Simulation summary

We ran r2SCAN+rVV10 on a wurtzite Al$_{0.67}$Sc$_{0.33}$N(0001) film sandwiched between two Nb(110) electrodes under short-circuit boundary conditions (8 cation planes thick, ordered alloy with zigzag chains of the rarer cation, bcc Nb strained to fit the film, abrupt single-domain model, at the interface that the polarization points away from) (remark: not checked against measurements; the electrode is strained by up to 5.1%) and found that its areal density of contacts between nitrogen in the film and niobium in the electrode is 19.3 per nm², its min. contact length (film N to electrode Nb) is 2.06 Å, its mean separation of film N and electrode Nb atoms in contact across the interface is 2.36 Å, its areal density of contacts between aluminum in the film and niobium in the electrode is 19.3 per nm², its min. contact length (film Al to electrode Nb) is 2.81 Å and its mean separation of film Al and electrode Nb atoms in contact across the interface is 3.07 Å.
We ran r2SCAN+rVV10 on a shorted capacitor of (0001)-oriented wurtzite-type Al$_{0.67}$Sc$_{0.33}$N with (001)-oriented, NbO$_{2}$-terminated SrNbO$_{3}$ electrodes (8 cation planes thick, ordered alloy with zigzag chains of the rarer cation, cubic perovskite SrNbO3 strained to fit the film, abrupt single-domain model, polarity named as it started, at the interface that the polarization points away from) (remark: not checked against measurements; the film didn't stay uniform, so its phase and any polarization are only the starting ones) and found that its areal density of contacts between nitrogen in the film and niobium in the electrode is 6.0 per nm², its min. contact length (film N to electrode Nb) is 2.00 Å, its mean separation of film N and electrode Nb atoms in contact across the interface is 2.04 Å, its areal density of contacts between scandium in the film and oxygen in the electrode is 2.4 per nm², its min. contact length (film Sc to electrode O) is 2.40 Å and its mean separation of film Sc and electrode O atoms in contact across the interface is 2.40 Å.
We ran r2SCAN+rVV10 on a shorted capacitor of wurtzite AlN (0001) between Nb-ended NbN(111) electrodes (8 cation planes thick, rock-salt NbN strained to fit the film, abrupt single-domain model, at the interface that the polarization points away from) (remark: not checked against measurements; an electrode reconstructed) and found that its areal density of contacts between nitrogen in the film and niobium in the electrode is 12.0 per nm², its min. contact length (film N to electrode Nb) is 2.11 Å, its mean separation of film N and electrode Nb atoms in contact across the interface is 2.11 Å, its areal density of contacts between aluminum in the film and niobium in the electrode is 36.0 per nm², its min. contact length (film Al to electrode Nb) is 3.20 Å and its mean separation of film Al and electrode Nb atoms in contact across the interface is 3.20 Å.